r2SCAN+rVV10 run on bare β-Si3N4(0001), surface N atom (bonded to 2 Si, and to Si of the adsorbate; 0.2 Å below the adsorbate-free surface's top heavy atom) beside reacted SiH2Cl2 (split into ClH2Si (on N and Si) and Cl (on Si)), coverage 0.67 per nm² (remark: the surface is metastable, as it has a lower form; other products may be lower) finished: smallest bond length d(N–Si) = 1.74 Å, largest bonded N–Si distance = 1.76 Å, surface–adsorbate N–Si bond length = 1.71 Å